[HSE06@PBE] Si2CO6 [C2, #5], neutral hydrogen interstitial, 36-atom cell: calculated gap between the highest occupied and lowest unoccupied levels = 3.658 eV, total spin magnetic moment of the cell = 1 μ_B, largest atomic spin magnetic moment = 0.275 μ_B